At the PET-MAD-S 1.6 (machine-learned potential) level, Al$_{8}$Mo$_{2}$W (space group C2/m, No. 12) (remark: without LO-TO splitting) shows a top zone-centre optical mode of 406 cm^-1.
At the DFT (r2SCAN) level, Bi$_{2}$CoO$_{6}$ (space group P$\bar{3}$1m, No. 162) shows an elastic stiffness coefficient c$_{13}$ of 85.25 GPa, an elastic stiffness coefficient c$_{33}$ of 139.9 GPa, an elastic stiffness coefficient c$_{44}$ of 56.56 GPa, a largest local spin magnetic moment μ$_{spin}$ of 2.729 μB, a Poisson's ratio (Voigt–Reuss–Hill average) of 0.348 and a polycrystalline longitudinal elastic wave velocity v$_{l}$ of 4.746 km/s.
At the EAM (force field) level, FePd$_{6}$Pt$_{2}$ (space group C2/m, No. 12) (under +4.5% shear between [001] and [010]) shows an energy difference ΔE with respect to the unstrained lattice of 7.881 meV per atom and a σ$_{shear}$ of 3.877 GPa.
According to PET-OMat-S (machine-learned potential), TaNb2Ni2Al7 (space group Cm) (-3% uniaxial strain along [010]) has an energy difference ΔE with respect to the unstrained lattice of 12.30 meV per atom and a σ (uniaxial, tension positive) of -8.959 GPa.
According to DFT (PBEsol), PtAuAs2 (space group P-3m1) has a formation energy per atom of -0.1 eV/atom.
According to DFT (PBEsol), HgSe$_{3}$Sn$_{3}$Te (space group Amm2, No. 38) (lattice fixed to that of PbSn$_{3}$TeSe$_{3}$) has an electronic DOS in a window of about ±0.2 eV centered on the Fermi energy of 0.325 states/eV per atom.
According to SevenNet-0 (machine-learned potential), AlCr (space group Fd$\bar{3}$m, No. 227) has a mean atomic volume of 13 Å^3/atom.
According to PET-OMAD-S (machine-learned potential), CaRu2BSi2 (space group P4/mmm) has a lowest zone-centre optic mode frequency (negative when imaginary) of 112.4 cm^-1.
According to RPA@r2SCAN, Hf4MoIr3 (space group I4/mmm) (remark: doubtful: it includes the strain energy of another functional's geometry) has a formation energy per atom of -0.8 eV/atom.
At the HSEsol level, Co$_{2}$Si$_{2}$Zr (space group I4/mmm, No. 139) (+3% biaxial strain parallel to (100), zero out-of-plane strain) shows a calculated electronic band gap of 0.0 eV.
According to BEEF-vdW, Ti4Co2CuIn4 (space group P2/m) has a formation energy per atom of -0.2 eV/atom.
At the DFT (PBEsol) level, Ag$_{2}$O$_{4}$PbV (space group P$\bar{6}$m2, No. 187) shows a net spin moment of 0.1 μB/atom.
At the PET-OMat-S (machine-learned potential) level, U2OsC2 (space group I4/mmm) (+1.2% biaxial strain in the (001) plane) shows a mean atomic volume of 15 Å^3/atom.
According to hybrid DFT (HSE06), BaFeNiO$_{5}$Y (space group P4mm, No. 99) (remark: doubtful) has a largest local spin magnetic moment μ$_{spin}$ of 4.126 μB.
According to HSE06+D3, C$_{17}$H$_{22}$B$_{10}$ (space group P$\bar{1}$, No. 2) has a longest B–neighbour distance in the first coordination sphere of 1.186 Å.
According to DFT (r2SCAN), LaAu4Ge3 (space group P4/mmm) has a formation energy per atom of -0.4 eV/atom.